1. low-density amorphous InGaZnO4 (4.75 g/cm³), O atom (neighbours Ga at 1.88 Å (which has 4 O), In at 2.14 Å (5 O), In at 2.19 Å (5 O)), quenched structure 4, no defects, broadening of 1 eV, energy axis shifted so the ZnO peak matches experiment: r2SCAN with half a core hole (remark: not checked against measurements; a learned potential made the glass) O K-edge XAS peak cross-section (1st of 4 peaks) 0.93 Mb, O K-edge absorption cross section at the 2nd of 4 peaks 1.13 Mb, maximum cross-section of the 3rd of 4 peaks in the O K-edge absorption spectrum 0.99 Mb, maximum cross-section of the 4th of 4 peaks in the O K-edge absorption spectrum 0.52 Mb